Computed values

We ran PET-OMat-S (machine-learned potential) on a two-dimensional (2D) nanosheet of WMoS4 (biaxial strain ε_∥ = -1%) (remark: without LO-TO splitting) and found that its ω_max(Γ) is 452 1/cm.
When Mn5CuSe6 (R-3) is calculated with MACE-MPA-0 (machine-learned potential) (remark: not the ground state; without LO-TO splitting), the ω_max(Γ) is 177 1/cm.
We ran GGA-PBE on KNaGeF6 (F-43m) (-1% biaxial strain in the (001) plane) (remark: without LO-TO splitting) and found that its ω_max(Γ) is 608 1/cm.
When niobium pentoxide (Pmmn) is calculated with MACE-MPA-0 (machine-learned potential) (remark: without LO-TO splitting), the ω_max(Γ) is 931 1/cm. In experiments on Nb2O5 (H, P2/m), the highest zone-centre phonon is 995 cm⁻¹ (298 K).
When In6As5Sb (Cm) is calculated with PET-OMat-S (machine-learned potential) (remark: without LO-TO splitting), the ω_max(Γ) is 208 1/cm.
We ran SevenNet-l3i5 (machine-learned potential) on SnCaHf2O6 (Amm2) (remark: without LO-TO splitting) and found that its ω_max(Γ) is 737 1/cm.
We ran PET-MAD-S 1.6 (machine-learned potential) on HfTiNb2N4 (Pmm2) (remark: without LO-TO splitting) and found that its ω_max(Γ) is 572 1/cm.
When Mn3ZnTe4 (P-43m) is calculated with PET-OMat-S (machine-learned potential) (remark: without LO-TO splitting), the ω_max(Γ) is 186 1/cm.